## F6KMnV in P312, (11-20) slab, 10.9 Å thick film
r2SCAN+rVV10 results
magnetic moment: 0.78 Bohr magnetons per atom

## MnRhNiAl in F-43m, (110) surface, 8.3 Å film
r2SCAN meta-GGA results
magnetic moment: 1.14 Bohr magnetons per atom

## Ga2MnO8W in Cmmm, (0 1 0) slab, 10.0 Å thick film
DFT (PBEsol) results
magnetic moment: 0.25 Bohr magnetons per atom

## F12Mo2NbV in I4/mmm
MS1 results
remark: not the ground state
magnetic moment: 0.47 Bohr magnetons per atom

## perovskite CrInO3
HISS results
remark: not the ground state
magnetic moment: 0.60 Bohr magnetons per atom

## Sr2NiO3Cl, (100) film, about 8 Å thick, with Co for the outermost Ni
HSE12 results
magnetic moment: 0.36 Bohr magnetons per atom

## CoFeNi2Pt4 in I4/mmm
r2SCAN meta-GGA results
magnetic moment: 1.04 Bohr magnetons per atom

## FeGe2Mn4N2V in I422
LAK results
remark: doubtful
magnetic moment: 1.53 Bohr magnetons per atom

## B2CoCr2 in P4/mbm, (1 0 1) slab, 9.1 Å thick film
HSE06 hybrid DFT results
magnetic moment: 1.20 Bohr magnetons per atom

## Ni5Pd in P-6m2, (11-20) slab, 7.6 Å thick film
r2SCAN meta-GGA results
magnetic moment: 0.72 Bohr magnetons per atom

## CoCuNi2 in R-3m, (11-20) slab, 4.9 Å thick film
r2SCAN meta-GGA results
magnetic moment: 0.85 Bohr magnetons per atom

## ErRuAuSn in I-4m2
DFT (PBEsol) results
magnetic moment: 0.69 Bohr magnetons per atom

## double perovskite CuO6Sr2W, (1 0 0) slab, 5.4 Å thick film
HSE06 hybrid DFT results
magnetic moment: 0.10 Bohr magnetons per atom

## Hf2Mn3Ge in P63/mmc
SOGGA results
magnetic moment: 0.18 Bohr magnetons per atom

## BaCrCuTe3 in P21/m
HSE06 hybrid DFT results
magnetic moment: 0.50 Bohr magnetons per atom

## B2CaCo2N in I4/mmm, (1 0 0) slab, 6.9 Å thick film
DFT (PBEsol) results
magnetic moment: 0.07 Bohr magnetons per atom